DFT results

r2SCAN ΔSCF on r2SCAN+rVV10 geometries gives a surface Mo atom (bonded to 10 Mo, and to O of the adsorbate; 0.1 Å above the adsorbate-free surface's top heavy atom; one of 2 alike) beside intact adsorbed SiPh(OMe)3 on bare Mo(110) (coverage 0.65 per nm²) (remark: its lab check passed, but had no case like this) an E$_B$(Mo 3d5/2) (E$_F$ = 0, calibrated to one experimental line) of 227.83 eV, a Mo 3d5/2 CLS relative to the substrate component of -0.07 eV, a Mo 3d5/2 BE shift from the substrate line (initial-state part only) of 0.08 eV and a Mo 3d5/2 XPS shift due to final-state effects, measured from the substrate's own peak of -0.15 eV.